We ran HSE06 on the yttrium-yttrium pair (Y$_{\mathrm{Al}}$–Y$_{\mathrm{Al}}$) in α-aluminum oxide (charge +2, spin 1, about C1 symmetry, nucleus: Y with 9 O at 2.04 to 2.91 Å, part of the defect, 6.14 Å from the atom with the most spin) (remark: the isotropic part lacks core polarization) and found that its isotropic part of the ⁸⁹Y hyperfine tensor is 3.54 MHz and its axial component b of the ⁸⁹Y hyperfine tensor (where A∥ = a + 2b) is -0.48 MHz.

We ran r2SCAN on HSE06 geometries on Hf on La's site next to Y on La's site in hexagonal La2O3 (P-3m1) (charge 0, spin 1/2, about C1 symmetry, nucleus: Y with 5 O at 2.22 to 2.43 Å, part of the defect, 3.58 Å from the atom with the most spin) (remark: the isotropic part lacks core polarization) and found that its isotropic part of the ⁸⁹Y hyperfine tensor is 1.95 MHz and its axial component b of the ⁸⁹Y hyperfine tensor (where A∥ = a + 2b) is -1.19 MHz.

We ran r2SCAN on HSE06 geometries on the yttrium-vacancy pair (Y$_{\mathrm{Al}}$–V$_{\mathrm{N}}$) in aluminum nitride (charge 0, spin 1/2, about Cs symmetry, nucleus: Y with 4 N at 2.16 to 2.85 Å, part of the defect and with the most spin) (remark: hardly checked against measurements for such a metal; the orbital term is left out, and may be large; the isotropic part lacks core polarization) and found that its isotropic part of the ⁸⁹Y hyperfine tensor is -9.22 MHz and its axial component b of the ⁸⁹Y hyperfine tensor (where A∥ = a + 2b) is -6.31 MHz.

We ran HSE06 on cobalt on the yttrium site (Co$_{\mathrm{Y}}$) in bixbyite yttria (charge +2, spin 3, on the Y site with 6 O at a mean 2.28 Å, about C1 symmetry, nucleus: Y with 6 O at 2.20 to 2.45 Å, 3.81 Å from the atom with the most spin) (remark: hardly checked against measurements for such a metal; a lower, rearranged state exists; the isotropic part lacks core polarization) and found that its isotropic part of the ⁸⁹Y hyperfine tensor is 1.13 MHz and its axial component b of the ⁸⁹Y hyperfine tensor (where A∥ = a + 2b) is -0.19 MHz.

When the aluminum-yttrium pair (Al$_{\mathrm{Zr}}$–Y$_{\mathrm{Hf}}$) in HZO (Pc) (polar orthorhombic phase, Hf and Zr in alternate (001) planes, charge -1, spin 1/2, about C1 symmetry, nucleus: Y with 7 O at 2.14 to 2.43 Å, part of the defect, 2.43 Å from the atom with the most spin) is calculated with PBEsol on HSE06 geometries (remark: this charge is never the stable one; the isotropic part lacks core polarization), the isotropic part of the ⁸⁹Y hyperfine tensor is 0.54 MHz and the axial component b of the ⁸⁹Y hyperfine tensor (where A∥ = a + 2b) is -0.53 MHz.